- zinc-blende GaAs in F-43m, As on Ga's site next to a vacancy of Ga, charge -2, spin 1/2, about Cs symmetry, nucleus: As with 2 Ga at 2.47 Å and 1 As at 2.50 Å, 4.36 Å from the atom with the most spin: r²SCAN on HSE06 geometries (remark: the isotropic part lacks core polarization; in a test radical the isotropic part was over 25% off the all-electron value) isotropic part of the ⁷⁵As hyperfine interaction -43.4 MHz, b(⁷⁵As) (anisotropic hf term, A∥ = a + 2b) 43.2 MHz